We ran AM05 on a thin film exposing the (10-10) face of Mg-Rh-Cu-In compound Mg3RhCu2In3 (about 13 Å thick (on the ordered crystal's own axes), with Cd for the outermost In) and found that its density of states within about 0.2 eV of the Fermi level is 0.426 states/eV per atom.

When hexagonal W-Ni compound WNi2 in #191 is calculated with HISS, the density of states within about 0.2 eV of the Fermi level is 0.503 states/eV per atom and the mean Fermi velocity is 6.449 10⁵ m/s.

We ran r²SCAN+SOC on tetragonal In-Sn-Bi compound InSnBi(100) in #107 (5.4 Å film) (remark: doubtful) and found that its density of states within about 0.2 eV of the Fermi level is 0.451 states/eV per atom.

When hexagonal Y-Ru-Al-Sn compound Y3RuAl3Sn2(10-10) in #189 (18.6 Å film) is calculated with vdW-DF2, the density of states within about 0.2 eV of the Fermi level is 0.499 states/eV per atom.

We ran TM on orthorhombic Y-Rh-Bi compound YRh2Bi2(010) in #59 (7.1 Å film) and found that its density of states within about 0.2 eV of the Fermi level is 0.752 states/eV per atom.

We ran r²SCAN on the (110) surface of Ni5Cu in P4/mmm (5.2 Å film) and found that its density of states within about 0.2 eV of the Fermi level is 1.193 states/eV per atom, its spin polarisation near the Fermi level is -75.98 % and its largest spin moment on one atom is 0.898 μB.

We ran HSE12s on a thin film exposing the (10-10) face of Sc-Ga compound Sc3Ga (about 11 Å thick) and found that its density of states within about 0.2 eV of the Fermi level is 1.057 states/eV per atom.

We ran GGA-PBEsol on tetragonal Y-Ti compound Y8Ti(100) in #139 (10.4 Å film) and found that its density of states within about 0.2 eV of the Fermi level is 1.749 states/eV per atom.

When hexagonal Pd-Ni compound PdNi5(10-10) in #189 (11.3 Å film) is calculated with HSE12s, the density of states within about 0.2 eV of the Fermi level is 0.211 states/eV per atom, the spin polarisation near the Fermi level is 4.07 % and the largest spin moment on one atom is 1.315 μB.

When Zr2CoGa in P21/m is calculated with r²SCAN, the density of states within about 0.2 eV of the Fermi level is 0.696 states/eV per atom.

We ran r²SCAN+D3(BJ) on rhombohedral Nb2CSe2 in #166 and found that its density of states within about 0.2 eV of the Fermi level is 0.209 states/eV per atom.

We ran HISS+SOC on cubic Au-Zn compound AuZn(001) in #198 (7.5 Å film) (remark: doubtful) and found that its density of states within about 0.2 eV of the Fermi level is 0.242 states/eV per atom.

We ran r²SCAN on the (11-20) facet of hexagonal CaYS2 (calcium yttrium sulfide) in #194 (7.7 Å film) and found that its density of states within about 0.2 eV of the Fermi level is 0.643 states/eV per atom.

We ran GGA-PBEsol on the (100) facet of tetragonal BaAg4Sb2 (barium silver antimonide) in #136 (12.7 Å film) and found that its density of states within about 0.2 eV of the Fermi level is 0.284 states/eV per atom.

When tetragonal Ir-Ni compound Ir3Ni in #123 is calculated with r²SCAN, the density of states within about 0.2 eV of the Fermi level is 0.970 states/eV per atom and the mean Fermi velocity is 4.594 10⁵ m/s.

When the (10-10) surface of TiMo2 in P-3m1 (7.6 Å film) is calculated with LDA, the density of states within about 0.2 eV of the Fermi level is 0.936 states/eV per atom.